Computed values

According to PBEsol at r²SCAN's lattice, interstitial O next to interstitial H in Si (charge +1, Cs symmetry, local vibrational mode: the 2nd highest of 4, shared by the defect's O and H) has an ω_harm (64-site cell, 1 k-point) of 1107 cm⁻¹.
At the PBEsol at r²SCAN's lattice level, Hf replacing Si next to C replacing Si in α-quartz SiO2 in P3221, #154 (charge 0, C1 symmetry, local vibrational mode: the highest of 5, in a phonon gap) (remark: its lab check passed, but had no case like this; the structure may be metastable in r2SCAN) shows a harmonic vibrational frequency of 1017 cm⁻¹.